First-principles data

PBEsol run on TiVO4 in Pmc21, #26 finished: bulk modulus B = 84 GPa
PBEsol run on La2ZrSn2 in Immm, #71 finished: bulk modulus B = 66 GPa
BEEF-vdW run on V3NiN in Pm-3m, #221 finished: bulk modulus B = 224 GPa
r2SCAN run on FeIn3 in P42/mnm, #136 (remark: doubtful: a missing or small moment may come from starting with too little spin, or none) finished: bulk modulus B = 86 GPa
HSE06 run on TiMo5 in Cmmm, on the lattice of HfMo5 finished: bulk modulus B = 210 GPa
PET-MAD-S 1.6 (machine-learned potential) run on Ba3CaTe2Se2 in Ima2, #46 finished: bulk modulus B = 37 GPa
PET-OMAD-S (machine-learned potential) run on PtPdSi in Pnma, #62 finished: bulk modulus B = 205 GPa
PET-OMat-S (machine-learned potential) run on LaFeGa3 in I4mm (remark: doubtful: it relaxed to a cell whose proportions differ from the given one's by over 8%) finished: bulk modulus B = 67 GPa
PBEsol run on CsHI2 in I4/mcm finished: bulk modulus B = 9 GPa
r2SCAN run on LiHfCoGe in F-43m, on the lattice of LiHfIrGe finished: bulk modulus B = 85 GPa
PBEsol run on Ti8Fe6CoIr in I4/mmm, #139 finished: bulk modulus B = 209 GPa
r2SCAN run on Nb3Pt2 in P63/mmc, #194 finished: bulk modulus B = 184 GPa
PBEsol run on ScInBr6 in Fm-3m, #225 finished: bulk modulus B = 35 GPa
r2SCAN run on Ir4Hg3Si in I4/mmm finished: bulk modulus B = 198 GPa
r2SCAN run on Pt4Mg3Al in I4/mmm finished: bulk modulus B = 153 GPa
PET-OMat-S+D3(BJ) (machine-learned potential) run on C2H6Br5SeTa in Cmc21 finished: bulk modulus B = 10 GPa
PET-MAD-S 1.6 (machine-learned potential) run on GaBSbAs in Pmm2, #25 finished: bulk modulus B = 78 GPa
r2SCAN run on ScAg5As in P4/mmm, #123 finished: bulk modulus B = 87 GPa
r2SCAN run on Lu2TeS in R-3m finished: bulk modulus B = 85 GPa
PET-OMat-S (machine-learned potential) run on Pd4In3Sn3 in P2/c finished: bulk modulus B = 79 GPa
r2SCAN run on EuZn in Pnma, #62 (remark: doubtful: it relaxed to a cell whose proportions differ from the given one's by over 8%) finished: bulk modulus B = 32 GPa
HSE06 run on TiPdSi in Pnma finished: bulk modulus B = 183 GPa
LDA run on SrIn2S4 in I422 finished: bulk modulus B = 41 GPa
PET-OMat-S (machine-learned potential) run on FeRu7 in Fm-3m finished: bulk modulus B = 256 GPa
r2SCAN run on ZrNbGaC in P-6m2, #187 finished: bulk modulus B = 163 GPa
HSE06 run on Cu2ZnBr2I2 in P1, #1 finished: bulk modulus B = 20 GPa
PET-OMat-S (machine-learned potential) run on CoZr4N5 in I4/m, #87 (remark: not the ground state) finished: bulk modulus B = 230 GPa
PET-OMat-S (machine-learned potential) run on TaNb5N6 in Amm2, #38 finished: bulk modulus B = 321 GPa
SevenNet-0 (machine-learned potential) run on La3CuPbS7 in P63 finished: bulk modulus B = 42 GPa
r2SCAN run on W4AuGeC2 in P-6m2, #187 finished: bulk modulus B = 253 GPa
PET-OMat-S (machine-learned potential) run on Ti4GaAlN2 in P-6m2, #187 finished: bulk modulus B = 146 GPa
PET-MAD-S 1.6 (machine-learned potential) run on Ga6AlP6Sb in R3m, #160 finished: bulk modulus B = 73 GPa